Simulation summary

With DD-PBE0, we obtain for interstitial H in non-crystalline In-Mg oxide of metal ratio In:Mg = 5:1 (remark: a learned potential made the glass; not checked against measurements; some of its traps are shallow in r2SCAN, and may ionise in a larger cell) a site-to-site standard deviation of the +1/-1 thermodynamic transition level of 0.21 eV and a site-to-site standard deviation of the +1/-1 thermodynamic transition level, allowing any energy-lowering hop in each charge state of 0.22 eV.
Calculations on an O vacancy in amorphous In-W-Zn oxide (In:W:Zn = 3:1:2) with DFT (r2SCAN) (remark: a learned potential made the glass; not checked against measurements; the RPA puts such levels lower in energy; single trapped electrons weren't searched, and may be lower in hybrids; at some sites another trap is over 1 eV lower) yield a σ[ε(+2/0)] over sites, both charges kept on one site of 0.32 eV.
Calculations on O-site vacancy in 5:1 In:Sn amorphous oxide (cation atomic ratio) with hybrid DFT (HSE06) (remark: a learned potential made the glass; not checked against measurements; the RPA puts such levels lower in energy; some of its traps are shallow in r2SCAN, and may ionise in a larger cell; leaves out sites that trap nothing; at some sites another trap is over 1 eV lower) yield a site-to-site standard deviation of the +2/0 thermodynamic transition level of 0.46 eV, a site-to-site standard deviation of the +2/0 thermodynamic transition level, allowing any energy-lowering hop in each charge state of 0.39 eV and a σ[ε(+2/0)] over sites, both charges kept on one site of 0.52 eV.
With hybrid DFT (HSE06), we obtain for H_i in amorphous InGaZnO4 with a low mass density of 5.53 g/cm³ (remark: a learned potential made the glass; not checked against measurements; the RPA puts such levels lower in energy; some of its traps are shallow in r2SCAN, and may ionise in a larger cell) a site-to-site standard deviation of the +1/-1 thermodynamic transition level, allowing any energy-lowering hop in each charge state of 0.19 eV.
Calculations on interstitial H in non-crystalline In-Sn oxide of metal ratio In:Sn = 1:1 with DFT (r2SCAN) (remark: a learned potential made the glass; not checked against measurements; the RPA puts such levels lower in energy) yield a width (standard deviation) of the distribution of (+1/-1) transition levels over sites (charge -1 limited to the hydride form) of 0.21 eV.
Calculations on substitutional F at the O site in a-InGaZnO with In:Ga:Zn = 3:1:2 with HISS (remark: a learned potential made the glass; not checked against measurements; some sites trap no further electrons; some of its traps are shallow in r2SCAN, and may ionise in a larger cell) yield a site-to-site standard deviation of the +1/-1 thermodynamic transition level of 0.44 eV.
With DFT (r2SCAN), we obtain for an H-occupied O vacancy in amorphous In-Y oxide with In:Y = 5:1 (remark: a learned potential made the glass; not checked against measurements; the RPA puts such levels lower in energy; some of its traps are shallow in r2SCAN, and may ionise in a larger cell) a site-to-site standard deviation of the +1/-1 thermodynamic transition level of 0.24 eV and a site-to-site standard deviation of the +1/-1 thermodynamic transition level, allowing any energy-lowering hop in each charge state of 0.23 eV.
With DD-PBE0, we obtain for interstitial H in amorphous SnO2 (remark: a learned potential made the glass; not checked against measurements; some of its traps are shallow in r2SCAN, and may ionise in a larger cell) a site-to-site standard deviation of the +1/-1 thermodynamic transition level of 0.25 eV and a site-to-site standard deviation of the +1/-1 thermodynamic transition level, allowing any energy-lowering hop in each charge state of 0.28 eV.